{"formula": "HfO2(001) (monoclinic, hydroxylated, bridging OH at 7.6 nm⁻²)", "case": "Cl atom (in CH3AlCl; bonded to Al, and to Hf of the surface; accepting an H bond from O) of the adsorbed product of the step O-H* + AlMe2Cl → O-AlMeCl* + CH4, coverage 0.95 × 10¹⁴ cm⁻²", "xc": "r2SCAN ΔSCF on r2SCAN+rVV10 geometries", "remark": "not checked against measurements; the product may have lower forms", "Cl 2p3/2 chemical shift referenced to Cl bonded to Al in gas-phase DMAC (dimethylaluminum chloride) [eV]": -1.72, "initial-state part of the Cl 2p3/2 shift (relative to Cl bonded to Al in gaseous AlMe2Cl) [eV]": -0.20, "final-state (screening) part of the Cl 2p3/2 shift (relative to Cl bonded to Al in gaseous AlMe2Cl) [eV]": -1.52}
{"formula": "hydroxylated alpha-phase Al2O3 (0001) with 15.3 × 10¹⁴ bridging OH groups per cm²", "case": "Cl atom (in Cl2OV; bonded to V; accepting an H bond from O; Cl-V 2.24 Å) of the adsorbed product of the step O-H* + VOCl3 → O-VOCl2* + HCl, coverage 0.73 × 10¹⁴ cm⁻²", "xc": "HSE06 ΔSCF on r2SCAN+rVV10 geometries", "remark": "not checked against measurements; the product may have lower forms", "Cl 2p3/2 core-electron binding energy shift (ΔCEBE) relative to Cl bound to V in an isolated VOCl3 molecule [eV]": -3.61}
{"formula": "(101) face of alpha-cristobalite SiO2 carrying 4.9 hydroxyls per square nanometre as single silanols", "case": "Cl atom (bonded to Nb; Cl-Nb 2.36 Å; one of 4 alike) of intact adsorbed NbCl5, coverage 0.61 × 10¹⁴ cm⁻²", "xc": "HSE06 ΔSCF on r2SCAN+rVV10 geometries", "remark": "not checked against measurements", "Cl 2p3/2 CLS relative to gas-phase NbCl5 (Cl bonded to Nb, averaged over 5 atoms) [eV]": -1.17}
{"formula": "bare Ta(110) surface", "case": "Cl atom (bonded to 3 Ta of the surface; one of 3 alike) of reacted WCl5 (split into ClW (on Ta) and 4 × Cl (on Ta)), coverage 0.81 × 10¹⁴ cm⁻²", "xc": "r2SCAN ΔSCF on r2SCAN+rVV10 geometries", "remark": "not checked against measurements; other products may be lower", "Cl 2p3/2 BE shift (after adding the work function of the surface without adsorbates, reference: Cl attached to H in HCl vapor) [eV]": -2.92, "Cl 2p3/2 BE shift, initial-state part (adsorbate-free surface WF added, reference: Cl bonded to H in gas-phase HCl) [eV]": 1.30, "Cl 2p3/2 BE shift due to final-state effects, referenced to Cl bound to H in HCl vapor (WF of the adsorbate-free surface added to the BE) [eV]": -4.22}